{"compound": "ordered Hf0.5Zr0.5O2", "space_group": "Pc", "system": "substitutional Sc impurity at the Hf site complexed with a H interstitial, ferroelectric orthorhombic phase with alternating (001) planes of Hf and Zr, q = -1, S = 1/2, near-C1 symmetry", "method": "PBEsol on HSE06 geometries", "remark": "this charge is never the stable one", "net spin on all the H atoms [electrons]": 0.17, "net spin on all the Hf atoms [electrons]": 0.11, "net spin on all the O atoms [electrons]": 0.28, "net spin on all the Sc atoms [electrons]": 0.01, "net spin on all the Zr atoms [electrons]": 0.44}
{"compound": "hexagonal lanthanum oxide", "space_group": "P-3m1", "system": "substitutional Sr impurity at the La site complexed with a H interstitial, Q = -1, S = 1/2, point group ~Cs", "method": "PBEsol on HSE06 geometries", "remark": "this charge is never the stable one", "net spin on all the H atoms [electrons]": 0.55, "net spin on all the La atoms [electrons]": 0.03, "net spin on all the O atoms [electrons]": 0.42, "net spin on all the Sr atoms [electrons]": 0.00}